amorphous SiO2 with a surface OH density of 4.1 nm⁻², Cl atom (in Cl3Si2; bonded to Si; one of 3 alike) of the adsorbed product of the step O-H* + (O)2Si(SiCl3)Cl* → (O)3Si(SiCl3)* + HCl (earlier: Si2Cl6 binds at O-H and loses Cl as HCl, then the grafted group loses Cl as HCl to another O-H; SiCl3 = trichlorosilyl), surface coverage 0.69 nm⁻²; r2SCAN on r2SCAN+rVV10 geometries (remark: one small patch, and a learned potential made the glass; the surface is metastable, as it has a lower form; the product may have lower forms); Bader atomic charge q(Cl) in the electronic ground state: -0.73 e; Cl Bader charge (core-hole state, incl. hole charge): 0.03 e; ΔN_Bader of the adsorbate (core-hole state minus ground state, overestimates charge transfer): 0.10
bare Si(100), with buckled dimers (p(2×2)), Cl atom (in ClMoO2; bonded to Mo) of the adsorbed product of the step MoO2Cl2 → MoO2Cl* + Cl*, coverage 0.85 per nm²; r2SCAN on r2SCAN+rVV10 geometries (remark: the product may have lower forms; less sure, as electrons probably drifted into a level that the hole pulls down); Cl Bader charge (core-hole state, incl. hole charge): 0.04 e; ΔN_Bader of the adsorbate (core-hole state minus ground state, overestimates charge transfer): 0.40
F-terminated amorphous Al2O3 (7.2 F nm⁻²), Cl atom (bonded to Ti; Cl-Ti 2.25 Å) of intact adsorbed TiCl4, surface coverage 0.90 nm⁻²; r2SCAN on r2SCAN+rVV10 geometries (remark: one small patch, and a learned potential made the glass; the surface is metastable, as it has a lower form; partly dissociated, with a bond stretched by over 18%; a bond of the surface opens); Bader atomic charge q(Cl) in the electronic ground state: -0.56 e; Cl Bader charge (core-hole state, incl. hole charge): 0.09 e; ΔN_Bader of the adsorbate (core-hole state minus ground state, overestimates charge transfer): 0.16
clean Ru(0001), Cl atom (bonded to 3 Ru of the surface; one of 2 alike) of reacted WCl5 (split into Cl3W (on Ru) and 2 × Cl (on Ru)), surface coverage 0.99 nm⁻²; r2SCAN on r2SCAN+rVV10 geometries (remark: other products may be lower); Bader atomic charge q(Cl) in the electronic ground state: -0.44 e; Cl Bader charge (core-hole state, incl. hole charge): -0.02 e; ΔN_Bader of the adsorbate (core-hole state minus ground state, overestimates charge transfer): 0.66; initial-state ΔBE(Cl 2p3/2) range across like atoms (max − min): 0.25 eV